Calculated properties

Task: estimate the DFT (PBEsol) result for SrAg6F8 [R-3] (-1.5% uniaxial strain along [1-100]) (remark: without LO-TO splitting).
Answer: highest-frequency Γ mode without LO–TO splitting 355 1/cm

Task: estimate the MACE-MPA-0 (machine-learned potential) result for Ba3BeN2Se [#123].
Answer: lowest optical phonon frequency at Γ (imaginary shown as negative) -127.7 1/cm

Q: What does MACE-MPA-0 (machine-learned potential) give for Hf2SnPtSe8 [#156] (remark: doubtful: it includes the strain energy of another functional's geometry)?
A: The formation enthalpy is -0.85 eV/atom.

Task: estimate the EAM (force field) result for NiAgCu2 [#119] (remark: without LO-TO splitting).
Answer: highest-frequency Γ mode without LO–TO splitting 236 1/cm

Task: estimate the DFT (PBEsol) result for V3Cu2 [#139] (at a pressure of 3 GPa).
Answer: volume 12.1 Å3/atom

Q: What does DFT (PBEsol) give for LuHOSe [#11]?
A: The volume is 15.4 Å3/atom.

Task: estimate the r2SCAN meta-GGA result for LaIrPt [#74] (in the LaIrNi lattice).
Answer: electron-phonon resistivity at 300 K 33.1 micro-ohm cm

Q: What does HSEsol+SOC give for BaCaAs2 [P-6m2]?
A: The theoretical E_g is 0.40 eV.